Calculated properties

BeAg2GeO4 [I-4] by DFT-PBEsol => bulk modulus B 130 GPa